vdW-DF-C09 predicts that monoclinic CaOCl in #12 (remark: doubtful) has a hole conductivity effective mass (directional harmonic mean) of 2.333 m₀. HSE gives AgGaTe2 in P21/c a lattice parameter along the a axis of 8.393 Å, a unit-cell parameter b of 8.424 Å, a unit-cell parameter c of 7.569 Å, a mass per unit volume of 5.896 g/cm^3, a mean NN distance of 2.677 Å and a ∠(a, c) of the conventional cell of 114.3 deg. In experiments on AgGaTe2 (chalcopyrite, I-42d), the density is 6.05 g/cm³ (X-ray). r²SCAN predicts that InAu3Sn in Pmmn has an average volume per atom of 21.4 Å³ per atom. N12 predicts that a free-standing 2D crystal of monoclinic Sn4PtS10 in #12 (1 layer) (remark: doubtful: it includes the strain energy of another functional's geometry) has a formation enthalpy of -0.38 eV atom⁻¹. r2SCAN+SOC predicts that Pt_Pd^0 (site 2 of 5) in tetragonal PtPd12Bi3 in #123 (32-atom cell, from the pure elements) (remark: doubtful: it includes the strain energy of another functional's geometry) has an E_f of 0.36 eV. PET-OMat-S (machine-learned potential) gives monoclinic Cd4SSe3 (010) in #12 (3.9 Å film) a surface energy σ of 0.27 J m-2. HSE predicts that Zr substituting for Pd in L12 PdCu3 in Pm-3m (1 in 8) has a ΔE_sub of 1.02 eV. HSE gives a slab model of the (001) surface of molybdenum (about 8 Å thick, with Fe for the outermost Mo) (remark: doubtful) an E_vac − EF of 4.51 eV. GGA-PBEsol gives monoclinic MgNi6In5 in #12 a lowest q = 0 optical phonon frequency ν_opt (minus sign if imaginary) of 45.08 cm^-1. HLE17 gives trigonal Ca3Mg6Sb2PAs3 in #157 a hole conductivity effective mass (directional harmonic mean) of 0.334 m₀. HSE gives Y substituting for Sc in ScCu2O4 in C2/c (1 in 4) a total spin magnetic moment of the cell of 4 μ_B and a max. atomic spin moment ms of 0.701 μ_B. PBEsol+DMFT gives Co_Cr in trigonal Hf2CrN3 in #164 (1 in 8) a highest long-lived on-site d-electron moment in the paramagnetic (PM) phase of 2.335 μ_B and a largest instantaneous d-shell moment m_inst of 2.684 μ_B. SCAN+rVV10 gives HfSn3S6Se2 in P3m1 a calculated largest Eg near the Fermi energy of 0.694 eV and a calculated E_gap (HOMO-LUMO) of 0.694 eV. PBEsol+DMFT gives tetragonal Ti2V2Mn (110) in #139 (6.4 Å film) a highest long-lived on-site d-electron moment in the paramagnetic (PM) phase of 1.889 μ_B, a largest instantaneous d-shell moment m_inst of 2.680 μ_B and a mass enhancement factor of 1.910. r²SCAN predicts that monoclinic titanium monoxide in #6 has a density of electronic states g(E) within roughly 0.4 eV on either side of the Fermi level of 0.222 states/eV per atom. r²SCAN predicts that rhombohedral KNa2Au3P2 in #166 has a single-crystal elastic constant C44 of 16.79 GPa, a ν (Hill average) of 0.339, a speed of sound (longitudinal, polycrystalline) of 2.799 km s⁻¹, a transverse sound velocity vt of the polycrystalline aggregate of 1.380 km s⁻¹ and a Debye characteristic temperature from elastic data of 161.2 K. r2SCAN+SOC gives V_Y^0 (next to 1 As, 2 P and 3 Se) in monoclinic Y4AsPSe2 in #10 (32-atom cell) a density of electronic states g(E) within roughly 0.4 eV on either side of the Fermi level of 0.271 states/eV per atom. MS0 predicts that a neutral Te vacancy (site 1 of 2) in Hf5S6Se2Te2 in Cm (30-atom cell, from the pure elements) (remark: doubtful: it includes the strain energy of another functional's geometry) has an E_f of 2.53 eV. HSE predicts that a slab model of the (110) surface of GdHg (about 13 Å thick, with La for the outermost Gd) has a magnetic moment per atom of 2.37 μB/atom. HSE predicts that Zn substituting for B in BSi2P in I-42d (1 in 10) (remark: doubtful: it includes the strain energy of another functional's geometry) has a ΔE_sub of 3.07 eV. SG4 predicts that N_i^0 in cubic KBaTa2O6 in #225 (30-atom cell, from the pure elements) (remark: doubtful: it includes the strain energy of another functional's geometry) has an E_f of 3.01 eV. DFT-LDA predicts that Ta_Y in yttrium orthoaluminate perovskite (1 in 8) (remark: doubtful: it includes the strain energy of another functional's geometry) has a ΔE_sub of 7.09 eV. GGA-PBEsol predicts that monoclinic Hf4NiGe4 (110) in #12 (6.9 Å film) has an E_vac − EF of 4.50 eV. HSE gives Al_Pb (site 1 of 2) in rhombohedral Pb2HfSnO6 in #146 (1 in 6) (remark: doubtful: it includes the strain energy of another functional's geometry) a ΔE_sub of -1.31 eV. HISS gives V_Te^0 (next to 1 Mn and 2 Ti) in a sheet of Ti2MnTe6 (27-atom cell) a total spin magnetic moment of the cell of 12.51 μ_B and a max. atomic spin moment ms of 4.078 μ_B. GGA-PBEsol predicts that a substitutional vanadium impurity at the Ti site (3-fold site) in monoclinic Ti2CoAl in #8 (1 in 18) (remark: doubtful) has a total spin magnetic moment of the cell of 0.000 μ_B and a max. atomic spin moment ms of 0.000 μ_B. MS0 predicts that orthorhombic Hf2PdSi2 in #71 has a density of electronic states g(E) within roughly 0.2 eV on either side of the Fermi level of 0.492 states/eV per atom. GGA-PBEsol predicts that rhombohedral Li2BaCd2Ge2 in #166 has a density of electronic states g(E) within roughly 0.2 eV on either side of the Fermi level of 0.263 states/eV per atom. r²SCAN predicts that Mo_Nb in tetragonal NbNi9Cu2 in #123 (1 in 4) has a density of electronic states g(E) within roughly 0.4 eV on either side of the Fermi level of 0.927 states/eV per atom, a spin polarisation near the Fermi level of -50.03 %, a total spin magnetic moment of the cell of 12.82 μ_B and a max. atomic spin moment ms of 0.694 μ_B. r²SCAN gives monoclinic Cd4MgZn3S2Te6 in #8 a conduction-band effective mass of 0.15 m₀. MACE-MPA-0+D3(BJ) (machine-learned potential) gives Ti2HgCl4 in C2/m a bulk modulus K of 15 GPa. GGA-PBEsol predicts that monoclinic AgCuF6 in #5 has an average volume per atom of 12.1 Å³ per atom.